First-principles data

When N₂ as a molecular interstitial in an amorphous Ga₂O₃ matrix is calculated with HISS (remark: a learned potential made the glass; not checked against measurements; a lower hop is often missed; one hop doesn't show how mobile it is), the site-to-site standard deviation of the lowest activation energy for a single N₂ hop (sites beside voids, charge 0) is 0.75 eV.